DFT results

Task: estimate the r²SCAN+DMFT at 600 K with a fixed double counting result for monoclinic Nb₅Fe₄Pd (C2/m) (double counting: fixed, bands: r2scan, kelvin: 600).
Answer: proportion of states on the magnetic ions at the poorer edge of the DMFT band gap, defined as 0 if the gap is absent or set by a broad band 0.00 %